Within SevenNet-l3i5 (machine-learned potential), triclinic WGaAl₅O₁₂ (P1) is found to have a bulk modulus of 197 GPa. trigonal Sn₆N (P-31c) was studied in LDA (remark: doubtful), where its density of states within about 0.4 eV of the Fermi level equals 0.553 states/eV per atom.